First-principles data

Formula & Symmetry & Case & Theory & Remark & Result \\
\hline
HfO2 & P4_2/nmc, No. 137 & point defect Cr_Hf & G0W0@r2SCAN + r2SCAN relaxation energies & less sure for a partly filled d or f shell; a charge may not be stable; the host's gap may be too narrow; not converged with the cell's size; not checked against measurements & (2+/+) double donor level above the valence band 1.73 eV \\
substitutional F on the Se site of freestanding single-layer Janus MoSSe (2H phase) & - & - & r2SCAN+rVV10 & such values missed their lab check & (+/0) donor level above the valence band 0.80 eV; (+/0) donor level below the conduction band 0.86 eV; ε(+1/0) vs. vacuum -5.08 eV; (0/-) acceptor level above the valence band 1.84 eV; (0/-) acceptor level below the conduction band -0.17 eV; ε(0/-1) vs. vacuum -4.04 eV \\
cubic diamond (C) & - & C_i–C_i center, in its lowest form at each charge & HSE06 & - & (+/0) donor level above the valence band 0.16 eV; pressure derivative of the (+1/0) level position above the valence-band maximum 2 meV/GPa; pressure coefficient of the (+1/0) transition level relative to the conduction band, as depth below the CBM 3 meV/GPa \\
Si_Sn in free-standing monolayer 1T-SnSe2 & - & - & dielectric-dependent range-separated hybrid r2SCAN & the defect holds the carrier little better than the perfect sheet does; one charge is never the lowest in HSE06 (negative U); such values missed their lab check & (+/0) donor level above the valence band 0.16 eV; (+/0) donor level below the conduction band 2.20 eV; ε(+1/0) vs. vacuum -6.89 eV \\
4H-CSi & - & point defect Ta_Si, in its lowest form at each charge & DD-r2SCAN & not checked against measurements & (+/0) donor level above the valence band 2.65 eV; pressure derivative of the (+1/0) level position above the valence-band maximum 8 meV/GPa; pressure coefficient of the (+1/0) transition level relative to the conduction band, as depth below the CBM -5 meV/GPa \\
FeSi-type RuSi & P213 & interstitial C & HSE06 & an unsure finite-size correction; a lower state may be missing; spin-orbit coupling matters here, and is left out; a charge may not be stable; this method missed its lab check & (2+/0) transition level above the valence band 0.22 eV; (2+/0) transition level below the conduction band 0.53 eV \\
Br adatom on free-standing monolayer h-BN & - & - & HSE06 & such values missed their lab check & (+/0) donor level above the valence band -0.36 eV; ε(+1/0) vs. vacuum -6.93 eV; (0/-) acceptor level above the valence band 2.58 eV; ε(0/-1) vs. vacuum -3.99 eV \\
alpha-O2Te & P4_12_12, No. 92 & point defect Cr_Te & DD-RSH-CAM & less sure for a partly filled d or f shell; a charge may not be stable; the host's gap may be too wide; this method missed its lab check & (2+/+) double donor level above the valence band 0.22 eV; (2+/+) double donor level below the conduction band 4.71 eV; (+/0) donor level above the valence band 0.43 eV; (+/0) donor level below the conduction band 4.50 eV \\